DFT results

Compound	Symmetry	System	Method	Remark	Result
InP	F-43m	ordered alloy with Sb on 1 of 8 P sites, neutral In8P7Sb cell of symmetry F-43m, in tension along [111], other stresses relaxed	RPBE	-	tensile Cauchy stress σ at a strain of 1% 0.86 GPa; tensile Cauchy stress σ at a strain of 2.5% 2.16 GPa; tensile Cauchy stress σ at a strain of 5% 4.15 GPa; tensile Cauchy stress σ at a strain of 7.5% 5.89 GPa; tensile Cauchy stress σ at a strain of 10% 7.23 GPa; tensile Cauchy stress σ at a strain of 12.5% 8.07 GPa
NbAl3 (niobium trialuminide)	#139	D022 structure, uniaxial tension along [100] at a constant hydrostatic pressure of 8 GPa, all other stress components relaxed, stress and strain measured from the hydrostatic state	GGA-PBEsol	past the first instability in r2SCAN	tensile Cauchy stress σ at a strain of 15% 25.2 GPa; tensile Cauchy stress σ at a strain of 15.6% 24.3 GPa; tensile Cauchy stress σ at a strain of 16.2% 22.9 GPa; tensile Cauchy stress σ at a strain of 17.5% 3.13 GPa
Ni3Si (trinickel silicide)	#221	L1_2 structure, uniaxial tension along [111], all other stress components relaxed	r2SCAN meta-GGA	past the first instability in r2SCAN	tensile Cauchy stress σ at a strain of 10% 26.4 GPa; tensile Cauchy stress σ at a strain of 12.5% 29.9 GPa; tensile Cauchy stress σ at a strain of 15% 32.3 GPa; tensile Cauchy stress σ at a strain of 17.5% 33.7 GPa; tensile Cauchy stress σ at a strain of 20% 34.4 GPa; tensile Cauchy stress σ at a strain of 22.5% 34.3 GPa
CdS (cadmium(II) sulfide)	#216	tensile loading in the [111] direction, uniaxial stress state	r2SCAN meta-GGA	-	tensile Cauchy stress σ at a strain of 1% 0.70 GPa; tensile Cauchy stress σ at a strain of 2.5% 1.77 GPa; tensile Cauchy stress σ at a strain of 5% 3.63 GPa; tensile Cauchy stress σ at a strain of 7.5% 5.55 GPa; tensile Cauchy stress σ at a strain of 10% 7.43 GPa; tensile Cauchy stress σ at a strain of 12.5% 9.14 GPa
ZrN (zirconium mononitride)	#225	tensile loading in the [110] direction, uniaxial stress state	RPBE	past the first instability in r2SCAN	tensile Cauchy stress σ at a strain of 37.5% 40.2 GPa; tensile Cauchy stress σ at a strain of 40% 39.7 GPa; tensile Cauchy stress σ at a strain of 42.5% 38.9 GPa
AlN	P63mc	ordered alloy with Sn on 1 of 8 Al sites, wurtzite structure, neutral Al7SnN8 cell of symmetry Cm, in tension along [0001], other stresses relaxed	RPBE	may be of another magnetic state; the cell distorts with no load, and only one orientation of that was followed	tensile Cauchy stress σ at a strain of 1% 2.68 GPa; tensile Cauchy stress σ at a strain of 2.5% 6.76 GPa; tensile Cauchy stress σ at a strain of 5% 13.4 GPa; tensile Cauchy stress σ at a strain of 7.5% 19.3 GPa; tensile Cauchy stress σ at a strain of 8.8% 21.7 GPa; tensile Cauchy stress σ at a strain of 10% 23.8 GPa
MoS2 (molybdenum(IV) sulfide)	#194	2H polytype, [10-10] uniaxial tension, all other stress components zero	rev-vdW-DF2	-	tensile Cauchy stress σ at a strain of 15% 20.5 GPa; tensile Cauchy stress σ at a strain of 17.5% 22.3 GPa; tensile Cauchy stress σ at a strain of 20% 23.7 GPa; tensile Cauchy stress σ at a strain of 22.5% 24.7 GPa; tensile Cauchy stress σ at a strain of 25% 25.4 GPa; tensile Cauchy stress σ at a strain of 27.5% 25.4 GPa
NbP (niobium monophosphide)	#109	NbAs-type crystal, [001] tensile test, cell otherwise free to relax	RPBE	-	tensile Cauchy stress σ at a strain of 15% 22.0 GPa; tensile Cauchy stress σ at a strain of 17.5% 24.6 GPa; tensile Cauchy stress σ at a strain of 20% 26.9 GPa; tensile Cauchy stress σ at a strain of 22.5% 28.9 GPa; tensile Cauchy stress σ at a strain of 25% 30.6 GPa; tensile Cauchy stress σ at a strain of 27.5% 31.7 GPa